Computed values

Crystal  Space group  System  Method  Remark  Result
monoclinic NbV2Cr21  No. 12  -  MACE-MPA-0 (machine-learned potential)  -  bulk modulus B 228 GPa
triclinic bismuth orthoniobate  -  niobium-site gold (site 1 of 2), on 1 of 4 sublattice sites  HSE03  -  theoretical energy of the lowest unoccupied state relative to the highest occupied state 1.761 eV
tetragonal CaNi2Cu4(101) slab  No. 139  11.3 Å slab  DFT-r2SCAN  -  surface energy 1.71 J m-2
tetragonal YScAgCu(110) slab  No. 99  9.5 Å slab  r2SCAN+SOC  -  work function 3.35 eV
rhombohedral BaZrP2  No. 166  neutral lithium interstitial, supercell size: 28 atoms  rev-vdW-DF2  doubtful: the average over energy may be far from the value at the Fermi level itself, and can even change the other way  mean density of states in a window of roughly ±0.4 eV centred on EF 0.209 states/eV per atom
YRh4Ga6  P-6m2  Cu substituting for Rh (9-fold site), 1 in 12  PET-OMat-S (machine-learned potential)  -  substitution energy E_sub 1.10 eV
tetragonal ZrAu2(110) slab  No. 139  5.0 Å slab  DFT-r2SCAN  -  surface energy 1.15 J m-2
D022 Pd3In  -  indium-site thallium, on 1 of 8 sublattice sites  DFT-PBEsol  -  substitution energy E_sub 0.95 eV
CaGa2Al  Pnma  (001) surface, 11.2 Å film  DFT-r2SCAN  -  surface energy 0.92 J m-2
FeAl5  Pmma  -  MACE-MPA-0 (machine-learned potential)  -  enthalpy of formation -0.17 eV atom⁻¹
tetragonal La4In2O  No. 139  -  r2SCAN+D3(BJ)  -  mean density of states in a window of roughly ±0.4 eV centred on EF 0.784 states/eV per atom
trigonal Zr8Ga4CN3  No. 164  neutral zirconium vacancy (site 1 of 4), relative to the pure elements, supercell of 48 atoms  DFT-r2SCAN  -  energy of formation 5.20 eV